Calculated properties

With HSE06 with independent particles, we obtain for LuLi3At6 (space group No. 149) (wavelength: 193) an α at 193 nm based on the HSE06 electronic structure of 95.37 per μm, an independent-particle optical dielectric constant from the HSE06 band structure of 4.97 and an Abbe number νd calculated with HSE06 bands of 14.2.